Computed values

* H-passivated Si(111) (one H per top-layer Si) after substitution of Br for H at 0.9 nm⁻², recoil ejection of Br from the surface, Br recoil perpendicular to and away from the surface, outermost site, 1 Br–Si surface bond, cell area 1.15 nm², 0 K: r2SCAN molecular dynamics (remark: this method missed its lab check on differences between elements' cohesive energies; from the kinematics of one elastic head-on hit from behind, so not a sputtering threshold) minimum He ion energy needed to transfer the threshold recoil energy 25.5 eV, minimum Ne ion energy needed to transfer the threshold recoil energy 7.19 eV, minimum Ar ion energy needed to transfer the threshold recoil energy 5.21 eV, minimum Kr ion energy needed to transfer the threshold recoil energy 4.63 eV, minimum Xe ion energy needed to transfer the threshold recoil energy 4.92 eV, min. e-beam energy for threshold recoil 147 keV